Crystal  Symmetry  System  Functional  Remark  Hall carrier concentration n<sub>H</sub> at 295 K (from the magnitude of the mean R<sub>H</sub>) [×10²² cm⁻³]  Hall mobility at 295 K normalized to a 1 nm mean free path [cm²/(V s)]
YAgSb<sub>2</sub>  P4/nmm, No. 129  r2SCAN-relaxed structure  r2SCAN + Boltzmann transport with a constant mean free path  this method missed its lab check; may not be converged; the bands' parts of the mean Hall coefficient nearly cancel, so unequal scattering could change even its sign; so anisotropic that a polycrystal's value can lie far from the mean  2.79  0.920
Li<sub>3</sub>In<sub>2</sub>  R-3m, No. 166  r2SCAN-relaxed structure  HSE06 + Boltzmann transport with a constant mean free path  the same calculation in r2SCAN missed its lab check  1.73  2.10
RbGa<sub>7</sub>  R-3m, No. 166  r2SCAN-relaxed structure  HSE06 + Boltzmann transport with a constant mean free path  the same calculation in r2SCAN missed its lab check; so anisotropic that a polycrystal's value can lie far from the mean  0.129  9.61
LaOsGe<sub>3</sub>  I4mm, No. 107  r2SCAN-relaxed structure  HSE06 + Boltzmann transport with a constant mean free path  the same calculation in r2SCAN missed its lab check  6.21  0.490
YPdGe  Imm2  r2SCAN structure, axes a < c < b  LAK + Boltzmann transport with a constant mean free path  the same calculation in r2SCAN missed its lab check; so anisotropic that a polycrystal's value can lie far from the mean  1.21  1.97
ScPtSi  Pnma  r2SCAN structure, axes b < a < c  HSE06 + Boltzmann transport with a constant mean free path  the same calculation in r2SCAN missed its lab check; so anisotropic that a polycrystal's value can lie far from the mean  1.77  1.91
Y<sub>3</sub>ReB<sub>7</sub>  Cmcm, No. 63  DFT-r2SCAN optimised structure, a<sub>0</sub> < c<sub>0</sub> < b<sub>0</sub>  HSE06 + Boltzmann transport with a constant mean free path  the same calculation in r2SCAN missed its lab check; the mean Hall coefficient's sign depends on the scattering that is assumed  1.11  1.33
C15 Al<sub>2</sub>Sc  Fd-3m, No. 227  r2SCAN-relaxed structure  r2SCAN + Boltzmann transport with a constant mean free path  this method missed its lab check  2.10  2.15
Pd<sub>5</sub>HgAs  P4/mmm, No. 123  r2SCAN-relaxed structure  HSE06 + Boltzmann transport with a constant mean free path  the same calculation in r2SCAN missed its lab check  2.53  1.72
Pt2B  P63/mmc  r2SCAN structure  HSE06 + Boltzmann transport with a constant mean free path  the same calculation in r2SCAN missed its lab check; the lattice has imaginary phonons at 295 K in one or more functionals  5.51  1.28
V<sub>2</sub>IrB<sub>2</sub>  Pnnm, No. 58  after r2SCAN structural relaxation, unit cell with c < a < b  LAK + Boltzmann transport with a constant mean free path  the same calculation in r2SCAN missed its lab check; so anisotropic that a polycrystal's value can lie far from the mean  8.80  0.525
LiPtAl<sub>2</sub>  Fm-3m, No. 225  r2SCAN-relaxed structure  r2SCAN + Boltzmann transport with a constant mean free path  this method missed its lab check  2.66  2.18
TaRhTe<sub>4</sub>  Pmn2<sub>1</sub>, No. 31  r²SCAN geometry, a < b < c setting  r2SCAN + spin-orbit coupling + Boltzmann transport with a constant mean free path  the same calculation in r2SCAN missed its lab check; without dispersion, so weakly bound layers or chains may lie too far apart; its Fermi surface is small, so slight doping could change this greatly; so anisotropic that a polycrystal's value can lie far from the mean  0.0286  7.87
La<sub>2</sub>AuP<sub>2</sub>O  C2/m, No. 12  relaxed using the r2SCAN functional, b the shortest axis and a the longest  r2SCAN + Boltzmann transport with a constant mean free path  this method missed its lab check; its Fermi surface is small, so slight doping could change this greatly; it has a gap, or nearly one, in some functional, so may be no metal; the bands' parts of the mean Hall coefficient nearly cancel, so unequal scattering could change even its sign; so anisotropic that a polycrystal's value can lie far from the mean  0.0206  4.97
RbHg<sub>2</sub>  Imma, No. 74  r²SCAN geometry, a < b < c setting  PBEsol + Boltzmann transport with a constant mean free path  the same calculation in r2SCAN missed its lab check  2.51  1.16
Mg<sub>3</sub>Au  P-3c1, No. 165  r2SCAN-relaxed structure  HSE06 + Boltzmann transport with a constant mean free path  the same calculation in r2SCAN missed its lab check  4.45  0.878